With r2SCAN meta-GGA, we obtain for an O atom (bonded to 1 In, 1 Ga and 1 Zn; 3.09 Å from the defect) at an O vacancy with one H 2.4 Å away (charge -1; as H on metal; the missing O was bonded to 3 Ga; the metals nearest to the vacant site are Ga at 1.4 Å, Zn at 2.0 Å, Ga at 2.3 Å, Zn at 3.0 Å and Ga at 3.2 Å) in amorphous mixed oxide of indium, gallium and zinc in the atomic proportions 1:2:1 (remark: not checked against measurements; a learned potential made the glass; metals trap two of the electrons, and in HSE06 such forms are almost never as stable as charge +1; without the cell's charged background, about 0.2 eV higher per unit of positive charge; with the core hole its sign may differ) an initial-state contribution to the O 1s binding energy shift from the average over O atoms in the defect-free film of -0.36 eV and an initial-state ΔBE(O 1s) vs. the same atom without the defect of 0.12 eV.
With LAK on r2SCAN geometries, we obtain for an H atom (neighbours Ga at 1.55 Å (which has 4 O); nearest O at 2.37 and 2.39 Å) at interstitial H (charge -1; as H on metal; nearest metals Ga at 1.5 Å, Ga at 2.4 Å, Ga at 2.6 Å, Ga at 3.0 Å and Ga at 3.1 Å) in amorphous ternary oxide containing gallium and zinc in a mole ratio of 5 to 1 (remark: such values missed their lab check, which had only other elements; a learned potential made the glass; usually not the lowest form at this charge) a ²H C_Q of 0.083 MHz and a η_Q of 0.02.
Calculations on Al impurity in HfC in Fm-3m (chemical potentials bounded by the elemental phases or spontaneous vacancy formation, competing compounds not considered) with RPBE on r2SCAN geometries (remark: not checked against measurements) yield an activation energy for interstitial diffusion at equilibrium under Hf-rich conditions, referenced to the most stable site of 5.23 eV and an activation energy for interstitial diffusion at equilibrium under C-rich conditions, referenced to the most stable site of 6.35 eV.
Calculations on Ce(B) in Al7BN8 in Cm (ordered phase of the alloy) with HSE06 hybrid DFT (remark: the carriers may be the host's own; a charge may not be stable; not checked against measurements) yield a minimum stable charge q_min of -2 e.
Calculations on aqueous HF etching of the Ge-O bond in a Ge(GeH3)(OH)2-OGeH3 cluster modelling native germanium oxide (associative pathway, 3 additional explicit waters, etchant concentration 1 mol/L) with PBE0-D3(BJ)/SMD//B3LYP-D4 (remark: this method missed its lab check) yield a Gibbs free energy of the reactant complex relative to the separated reactants at 25 °C of 15.2 kJ/mol, a relative Gibbs energy of TS1 (Ge-F formation, 25 °C, separated reactants taken as zero) of 60.2 kJ/mol, a ΔG of the first intermediate (adduct) vs. separated reactants at 25 °C of 25.1 kJ/mol, a G(INT2, adduct) − G(separated reactants) at 25 °C of 51.5 kJ/mol, a Gibbs energy of the third reaction intermediate (adduct) minus the summed Gibbs energies of the individual reactants at 25 °C of 25.2 kJ/mol and a Gibbs free energy of the fourth transition state (Ge-O bond cleavage) relative to the separated reactants at 25 °C of 26.5 kJ/mol.
Calculations on a shorted capacitor of tetragonal (P4mm) PbTiO3 (001) between Cu(001) electrodes (16 cation planes thick, ending in TiO2 below and PbO above, fcc Cu strained to fit the film, abrupt single-domain model, polarized toward the top interface, reached by spontaneous reversal from the opposite polarity, planes counted from the interface that the polarization points away from) with r2SCAN+rVV10 (remark: not checked against measurements; the electrode is strained by up to 8.7%) yield an out-of-plane polar offset Δz(cation–anion) at cation plane 7 of 0.29 Å, an out-of-plane polar offset Δz(cation–anion) at cation plane 8 of 0.39 Å, an out-of-plane polar offset Δz(cation–anion) at cation plane 9 of 0.29 Å, an out-of-plane polar offset Δz(cation–anion) at cation plane 10 of 0.39 Å, an out-of-plane polar offset Δz(cation–anion) at cation plane 11 of 0.29 Å and an out-of-plane polar offset Δz(cation–anion) at cation plane 12 of 0.39 Å.
Calculations on EtSH adsorbed on GaAs(110), with one OH on each top Ga and one H on each top As (coverage 0.74 per nm², reacted: split into C2H5S (on Ga) and H (on O), 1 S-H bond opened) with HSE06-D3//r2SCAN+rVV10 (remark: not checked against measurements; the surface is metastable, as it has a lower form; other products may be lower) yield a reaction energy for chemisorption from the gas, with reaction at the surface (negative = exothermic) of -0.71 eV.
Calculations on a nearest-neighbor Y(Hf)–V(O) pair in zircon-type HfSiO4 (charge -1, atom: Y with 7 O at 2.22 to 2.40 Å, part of the defect) with HSE06 ΔSCF on r2SCAN geometries (remark: such values missed their lab check, which had only other elements) yield an Y 3d core-level shift with respect to Y_Hf in the -1 charge state of 0.13 eV.